First-principles data

crystal  symmetry  system  experiment  method  calculated energy gap [eV]
tetragonal Ni<sub>3</sub>Pd<sub>3</sub>CoMn  P-4m2  (100)-plane biaxial strain: -1.5%  -  PW91  0.00
monoclinic ZrMgY<sub>2</sub>O<sub>6</sub>  P2<sub>1</sub>/c  constrained to the Y<sub>2</sub>CdZrO<sub>6</sub> lattice  -  PBE  3.51
AlSb  F-43m  -2.4% biaxial strain in the (001) plane  unstrained AlSb (F-43m): band gap = 1.58 eV (indirect)  GW (G0W0@PBE)  1.52
Th3Ge2  P4/mbm  -2.25% biaxial strain in the (001) plane  -  PBEsol  0.00
ZrCl4  P2/c  at 6 GPa  -  HSE06@PBE  4.54
orthorhombic ordered Ga<sub>0.5</sub>Al<sub>0.5</sub>P<sub>0.5</sub>As<sub>0.5</sub>  Pmm2  -  -  LDA  1.13
TlGaTe2  -  sheet  -  HSE06@PBE  1.27
TlO4Cl  F-43m  -  -  LDA  4.33